Calculated properties

Mg3GaP3 in P21/c
functional: r2SCAN meta-GGA
crystallographic density D_x: 2.58 g cm⁻³
decomposition energy ΔE_d (compound minus competing phases): 61 meV per atom
atomisation energy per atom: 3.27 eV per atom